Computed values

Q: What does RPBE//r2SCAN+rVV10 give for the reaction MgCl2(TMEDA)* + 2 H* (on O) → Mg vacancy holding 2 H + MgCl2(TMEDA)(g) (TMEDA = tetramethylethylenediamine) at a top Mg atom (originally bonded to 5 O) on clean MgO(100) surface (lateral cell area of 1.41 nm²) (remark: not checked against measurements; a state may be metastable)?
A: The E_des(etch product) is 0.04 eV.

Q: What does r2SCAN+rVV10 give for the reaction Hf(CF3COO)* + 3 F* → Hf vacancy + HfF3(CF3COO)(g) at a top Hf atom (originally bonded to already come out onto the surface, 6.3 Å from its site, and has 6 F) on fluorinated (1̄11) facet of m-HfO₂ carrying 18.3 F per square nanometre (rebuilt surface structure, A_cell = 1.31 nm²) (remark: not checked against measurements; the surface has many rebuilt forms, and lower ones may exist; the surface is metastable, as it has a lower form)?
A: The E_des(etch product) is 3.18 eV.

Task: estimate the rev-vdW-DF2//r2SCAN+rVV10 result for the reaction Hf(OCH3)* + 3 F* → Hf vacancy + HfF3(OCH3)(g) at a top Hf atom (originally bonded to 6 F) on HfF4(100) (1.52 nm² cell) (remark: not checked against measurements).
Answer: E_des(etch product) 3.10 eV

Task: estimate the ωB97M-V//r2SCAN+rVV10 result for the reaction Al(C2H5)* + 2 F* → AlF2(C2H5)(g) at the added Al atom (originally bonded to 5 F) on α-AlF₃(011̄2) decorated with a single added AlF₃ unit (lateral cell area of 1.92 nm²) (remark: not checked against measurements).
Answer: E_des(etch product) 3.26 eV

Q: What does RPBE//r2SCAN+rVV10 give for the reaction Co(THF)* + 2 Cl* → Co vacancy + CoCl2(THF)(g) at a top Co atom (originally bonded to 5 Cl) on CoCl2(10-14) (1.49 nm² cell) (remark: not checked against measurements)?
A: The E_des(etch product) is 0.51 eV.

Q: What does HSE06-D3(BJ)//r2SCAN+rVV10 give for the reaction Hf(NMe2)3* + F* → Hf vacancy + HfF(NMe2)3(g) at a top Hf atom (originally bonded to already come out onto the surface, 6.3 Å from its site, and has 6 F) on fluorinated (1̄11) facet of m-HfO₂ carrying 18.3 F per square nanometre (rebuilt surface structure, A_cell = 1.31 nm²) (remark: not checked against measurements; the surface has many rebuilt forms, and lower ones may exist; the surface is metastable, as it has a lower form)?
A: The E_des(etch product) is 3.01 eV.

Task: estimate the ωB97M-V//r2SCAN+rVV10 result for the reaction Al(NH3)2* + 3 F* → Al vacancy + AlF3(NH3)2(g) at a top Al atom (originally bonded to 3 F and 3 O) on fluorinated alpha-Al₂O₃(0001), 10.2 F/nm² (rebuilt surface structure, A_cell = 1.37 nm²) (remark: not checked against measurements; a state may be metastable; the starting site has a lower form; the surface has many rebuilt forms, and lower ones may exist).
Answer: E_des(etch product) 5.11 eV

Task: estimate the rev-vdW-DF2//r2SCAN+rVV10 result for the reaction La(CH3CN)* + 3 F* → La vacancy + LaF3(CH3CN)(g) at a top La atom (originally bonded to 9 F) on LaF3(0001) (1.33 nm² cell) (remark: not checked against measurements).
Answer: E_des(etch product) 5.03 eV

Q: What does ωB97M-V//r2SCAN+rVV10 give for the reaction ZnBr2* → Zn vacancy + ZnBr2(g) at a top Zn atom (originally bonded to 4 F and 1 O) on (101̄0) surface of fluorinated wurtzite-type ZnO, 11.9 F atoms/nm² (lateral cell area of 1.34 nm²) (remark: not checked against measurements; a state may be metastable; the surface is metastable, as it has a lower form)?
A: The E_des(etch product) is 2.28 eV.

Q: What does r2SCAN+rVV10 give for the reaction Ga(NMe2)* + 2 F* → Ga vacancy + GaF2(NMe2)(g) at a top Ga atom (originally bonded to 3 F and 2 O) on surface-fluorinated β-Ga₂O₃(010), 11.6 F nm⁻² (lateral cell area of 1.37 nm²) (remark: not checked against measurements; the surface is metastable, as it has a lower form)?
A: The E_des(etch product) is 5.68 eV.

Q: What does HSE06-D3(BJ)//r2SCAN+rVV10 give for the reaction Ga* + 3 F* → Ga vacancy + GaF3(g) at a top Ga atom (originally bonded to 6 F) on GaF₃(011̄2) (6-fold coordinated site) (lateral cell area of 2.01 nm²) (remark: not checked against measurements)?
A: The E_des(etch product) is 4.11 eV.

Task: estimate the ωB97M-V//r2SCAN+rVV10 result for the reaction MgH2* → Mg vacancy + MgH2(g) at a top Mg atom (originally bonded to 5 F) on MgF2(110) (1.58 nm² cell) (remark: not checked against measurements).
Answer: E_des(etch product) 4.24 eV